Simulation summary

When FeMg2H6 (Fm-3m, no. 225) (temperature: 300) is calculated with r2SCAN meta-GGA, the κL along the highest-κ direction at room temperature (r2SCAN, BTE) is 7.50 W/m-K, the average lattice thermal conductivity κL at room temperature without isotope scattering (Boltzmann transport equation, r2SCAN) is 7.61 W/m-K, the relative weight of four-phonon processes in the scattering of heat-conducting phonons at room temperature (r2SCAN Boltzmann transport) is 17.0 %, the phonon mean-free-path at a normalised accumulated thermal conductivity of 0.5 at room temperature (Peierls–Boltzmann equation, r²SCAN) is 12.1 nm, the lattice thermal conductivity κa at room temperature from r2SCAN BTE calculations is 7.50 W/m-K and the κ_lat,b (300 K, BTE, r2SCAN) is 7.50 W/m-K.